First-principles data

Heusler SnPd2Sc (Fm-3m), (331) facet by r2SCAN meta-GGA -> surface energy 1.35 J/m^2
As3Se2 (R-3m), (01-12) facet by vdW-DF-cx -> surface energy 0.27 J/m^2
AlMoGe (F222), (011) facet by r2SCAN meta-GGA -> surface energy 1.94 J/m^2
ScCu2YS4 (P2_1/m), (001) facet by r2SCAN meta-GGA -> surface energy 0.56 J/m^2
HfW2O6 (Pnma), (011) surface by r2SCAN meta-GGA -> surface energy 1.41 J/m^2
Cu3Ga7Al4(NH3)4Se18 (C2), (100) surface by r²SCAN+rVV10 -> surface energy 0.23 J/m^2
Rb2Cu3O4 (I4/mmm), (001) surface by r²SCAN+U+rVV10 -> surface energy 0.24 J/m^2
Al4Mg2B2O11 (C2/c), (001) facet by r2SCAN meta-GGA -> surface energy 0.99 J/m^2
LuTe3 (P-1), (001) facet by r²SCAN+D4 -> surface energy 0.10 J/m^2
RuPtP8F24 (Amm2), (031) facet by r²SCAN+rVV10 (remark: perhaps lowered by a distortion) -> surface energy 0.10 J/m^2
VCoB3 (Cmcm), (151) surface, no spin by DFT (PBEsol) -> surface energy 2.98 J/m^2
Mg2ZnWN4 (Pmn21), (120) surface by r²SCAN+rVV10 -> surface energy 1.46 J/m^2
CoSe (R3m), (10-11) facet, spin polarization neglected by DFT (PBEsol) -> surface energy 0.75 J/m^2
TeSe4 (Cc), (11-2) surface by r²SCAN+rVV10 (remark: perhaps lowered by a distortion) -> surface energy 0.20 J/m^2
Ti2Ta2AlC3 (R-3m), (10-14) surface by r2SCAN meta-GGA -> surface energy 2.23 J/m^2
MgZnP2Se6 (P21), (13-1) surface by r²SCAN+rVV10 -> surface energy 0.34 J/m^2